Crystal; System; Functional; Remark; Log10 of the reaction probability per collision from the gas (300 °C, if the layer doesn't block it)
reaction SiH3N(CH3)2* → N(CH3)2* + SiH3* on Si-terminated TaSi2(10-12) precovered with 7.9 CH3O per nm²; cell cross-section 1.53 nm^2; harmonic transition-state theory on rev-vdW-DF2; "this method missed its lab check on clean surfaces' barriers; the layer has a lower arrangement that the search missed; the surface itself rearranges; counts from the reactant's rearranged layer; the top may be too high, as its layer is in a higher form than the reactant's; the search may have missed a lower arrangement of the layer; may include a further rebuilding of the surface; only an estimate, as no saddle converged; may be too fast, as any rise to the separated fragments isn't counted"; -15.8